Calculated properties

r2SCAN+rVV10 run on AgKTeBr6 (space group P312) finished: mh (∥ ab) = 4.5 mₑ, mh* along c = 4.9 mₑ
r2SCAN shifted to the HSE06 gap run on GaRb3F6 (space group P21/c) finished: zero-frequency electronic refractive index = 1.43, optical dielectric constant = 2.04, refractive index at 589 nm = 1.43, static electronic birefringence = 0.000, Δn(589 nm) = 0.000, Abbe no. = 100